Computed values

Q: What does DFT-HSE06 give for the (110) surface of AuSbTe (C2/c) (12.6 Å film)?
A: The surface formation energy is 0.17 J/m2.